First-principles data

We ran RPA+rSE@PBEsol//r²SCAN+rVV10 on AlMe3 adsorbed on β-Si3N4(0001) with 6.0 OH and 6.0 NH per nm² (coverage 0.67 per nm², intact) (remark: not checked against measurements; counts from the monomer, though the vapour can be largely dimers; the surface is metastable, as it has a lower form) and found that its E_slab+ads − E_slab − E_ads,free is -1.05 eV.

We ran RPBE-D3//r²SCAN+rVV10 on atomic Cl adsorbed on fluorinated anatase TiO2(001), with 4.7 terminal F per nm² (coverage 0.78 per nm²) (remark: not checked against measurements; distant slab atoms move, so it may depend on the cell's size; the real surface's reconstruction is left out) and found that its E_slab+ads − E_slab − E_ads,free is -0.43 eV and its adsorption energy referenced to half a gas-phase Cl2 molecule is 0.86 eV.

When SiH2 adsorbed on bare NiSi(010), in the setting Pnma, whose b is the shortest axis (coverage 0.89 per nm², intact) is calculated with r²SCAN+rVV10 (remark: not checked against measurements; the thin slab distorts; the surface is metastable, as it has a lower form; at best metastable, as a reacted form is lower in r2SCAN+rVV10; a bond of the surface opens), the E_slab+ads − E_slab − E_ads,free is -4.10 eV.

We ran r²SCAN+rVV10//rev-vdW-DF2 on Al(C2H5)2F adsorbed on Al/Ni-terminated NiAl(110) (remark: the same calculation in rev-vdW-DF2 missed its lab check) and found that its chemisorption or physisorption energy (negative if bound) is -1.67 eV and its ΔE_form (ref. Al(s), CH4(g), HF(g), H2(g)) is 0.15 eV.

We ran r²SCAN+rVV10//rev-vdW-DF2 on adsorbed CH3CH2NHCH3 on Ru(10-15) (remark: the same calculation in rev-vdW-DF2 missed its lab check) and found that its chemisorption or physisorption energy (negative if bound) is -2.06 eV and its E_f [CH4(g)/NH3(g)/H2(g) reference] is 0.67 eV.

When the Al(N,N'-dimethylacetamidinate)I2 fragment on Al/Ir-terminated IrAl(110) (Me-amd: N,N'-dimethylacetamidinate) is calculated with rev-vdW-DF2 (remark: this method missed its lab check; an adsorbate has partly split; some starts fell apart, so it may be short-lived), the chemisorption or physisorption energy (negative if bound) is -2.59 eV and the formation energy referenced to solid Al and gas-phase CH4, NH3, HI and H2 is -1.40 eV.

When BH3 adsorbate on the clean (111) surface of rhodium (1.01 intact molecules per nm²) is calculated with RPBE (remark: the same calculation in r2SCAN+rVV10 missed its lab check; counts from the monomer, though the vapour can be largely dimers), the E_slab+ads − E_slab − E_ads,free is -2.12 eV.

We ran rev-vdW-DF2 on atomic Cl adsorbed on W(110), with half a layer of O in threefold hollows (2×1) (coverage of 0.88 nm⁻²) (remark: not checked against measurements) and found that its E_slab+ads − E_slab − E_ads,free is -3.81 eV and its adsorption energy referenced to half a gas-phase Cl2 molecule is -2.39 eV.

We ran ωB97M-V//r²SCAN+rVV10 on dicobalt hexacarbonyl tert-butylacetylene adsorbed on bare bixbyite Y2O3(111) (coverage 0.52 per nm², intact) (remark: not checked against measurements) and found that its E_slab+ads − E_slab − E_ads,free is -2.71 eV.

When TiCl4 adsorbed on a free monolayer of h-BN (coverage 0.74 per nm², intact) is calculated with RPA@PBEsol//r²SCAN+rVV10 (remark: not checked against measurements), the E_slab+ads − E_slab − E_ads,free is -0.33 eV.

When WCl6 on α-cristobalite SiO2(101) with 2.4 trimethylsiloxy and 2.4 OH groups per nm² (0.61 intact molecules per nm²) is calculated with HSE06-D3//r²SCAN+rVV10 (remark: not checked against measurements; one of several forms of this termination), the E_slab+ads − E_slab − E_ads,free is -0.61 eV.

We ran rev-vdW-DF2//r²SCAN+rVV10 on benzaldehyde adsorbed on Si(100)-(2×1), with one H on each dimer atom (0.85 intact molecules per nm²) (remark: not checked against measurements; at best metastable, as a reacted form is lower in r2SCAN+rVV10) and found that its E_slab+ads − E_slab − E_ads,free is -0.39 eV.

When CH3OH surface species on an Al3Ta(110) slab with aluminum termination is calculated with optB88-vdW//rev-vdW-DF2 (remark: the same calculation in rev-vdW-DF2 missed its lab check), the chemisorption or physisorption energy (negative if bound) is -0.76 eV and the E_f [CH4(g)/H2O(g)/H2(g) reference] is 0.39 eV.

When SiCl4 adsorbed on fluorinated monoclinic HfO2(001) with 7.6 bridging F per nm² (0.95 intact molecules per nm²) is calculated with r²SCAN+rVV10 (remark: not checked against measurements; one of several forms of this termination; the surface is metastable, as it has a lower form; at best metastable, as a reacted form is lower in r2SCAN+rVV10), the E_slab+ads − E_slab − E_ads,free is -0.57 eV.

When Mo(CO)6(ads) on bare monoclinic-phase WO3(001) (0.92 intact molecules per nm²) is calculated with rev-vdW-DF2//r²SCAN+rVV10 (remark: not checked against measurements), the E_slab+ads − E_slab − E_ads,free is -0.63 eV.

When SiI3OCH(CH3)2 adsorbed on Si-terminated C54-TiSi2(111) is calculated with rev-vdW-DF2 (remark: this method missed its lab check), the chemisorption or physisorption energy (negative if bound) is -0.84 eV and the ΔE_f (references: CH4(g), H2O(g), SiH4(g), HI(g), H2(g)) is -1.67 eV.

When adsorbed HCHO on Mo(321) is calculated with RPBE//rev-vdW-DF2 (remark: the same calculation in rev-vdW-DF2 missed its lab check), the chemisorption or physisorption energy (negative if bound) is -1.75 eV and the E_f [CH4(g)/H2O(g)/H2(g) reference] is 0.61 eV.

We ran RPBE//rev-vdW-DF2 on adsorbed N2H4 on Pt(111) (remark: the same calculation in rev-vdW-DF2 missed its lab check) and found that its chemisorption or physisorption energy (negative if bound) is -0.76 eV and its E_form using NH3 gas and H2 gas as references is 1.25 eV.

We ran vdW-DF2 on AlMe2(OiPr) adsorbed on bare CoSi2(111), ending in a Si-Co-Si trilayer (0.91 intact molecules per nm²) (remark: not checked against measurements; counts from the monomer, though the vapour can be largely dimers; at best metastable, as a reacted form is lower in r2SCAN+rVV10) and found that its E_slab+ads − E_slab − E_ads,free is -1.26 eV.

When N2O on a fluorinated β-Ga2O3(010) slab with 2.9 terminal and 8.7 bridging F per square nanometre (0.73 intact molecules per nm²) is calculated with RPBE-D3//r²SCAN+rVV10 (remark: not checked against measurements; the surface is metastable, as it has a lower form), the E_slab+ads − E_slab − E_ads,free is -0.27 eV.

We ran rev-vdW-DF2 on cyclo[CH(SiI3)CHCHCHCH] on Ni-terminated δ-Ni2Si(100) (axes b < a < c) (remark: this method missed its lab check) and found that its chemisorption or physisorption energy (negative if bound) is -2.73 eV and its formation energy referenced to gas-phase HI, SiH4, CH4 and H2 is 1.08 eV.

We ran RPBE on OH on TiN(111) with the next N layer replaced by a full layer of O (1.08 intact molecules per nm²) (remark: not checked against measurements; an idealized termination; a bond of the surface opens) and found that its E_slab+ads − E_slab − E_ads,free is -3.78 eV.

We ran HSE06-D3//r²SCAN+rVV10 on ZrCl4 on bare wurtzite-structured ZnO(10-10) (0.75 intact molecules per nm²) (remark: not checked against measurements) and found that its E_slab+ads − E_slab − E_ads,free is -4.33 eV.

When H2S on the P-dimer-terminated InP(100)-(2×2) surface with one H on each dimer (0.72 intact molecules per nm²) is calculated with rev-vdW-DF2//r²SCAN+rVV10 (remark: not checked against measurements), the E_slab+ads − E_slab − E_ads,free is -0.34 eV.